When a Cr substitutional on In in cubic diindium trioxide (charge +1, spin 1, on the In site with 6 O at a mean 2.19 Å, about C2 symmetry, nucleus: Cr with 6 O at 1.90 to 2.12 Å, part of the defect and with the most spin) is calculated with DD-PBE0 on HSE06 geometries (remark: not checked against measurements), the ⁵³Cr quadrupolar coupling constant CQ is 24.8 MHz. We ran HSE on a Cr substitutional on Hf in baddeleyite-type hafnium(IV) oxide (charge +2, spin 1, about C1 symmetry, nucleus: Cr with 6 O at 1.65 to 2.18 Å, part of the defect and with the most spin) (remark: not checked against measurements; a lower, rearranged state exists; the sign means little, as η is near 1) and found that its ⁵³Cr quadrupolar coupling constant CQ is 13.5 MHz and its η is 0.93. We ran HSE on a complex of a substitutional Al dopant and a Cr interstitial in diamond cubic elemental silicon in Fd3̄m (charge +1, spin 2, about Cs symmetry, nucleus: Cr with 1 Al at 2.48 Å and 9 Si at 2.53 to 2.83 Å, part of the defect and with the most spin) (remark: not checked against measurements) and found that its ⁵³Cr quadrupolar coupling constant CQ is 18.0 MHz and its η is 0.21. We ran HSE on a Cr substitutional on Ga in hexagonal gallium mononitride (charge 0, spin 3/2, about C1 symmetry, nucleus: Cr with 4 N at 1.95 to 1.99 Å, part of the defect and with the most spin) (remark: not checked against measurements) and found that its ⁵³Cr quadrupolar coupling constant CQ is -28.4 MHz and its η is 0.89.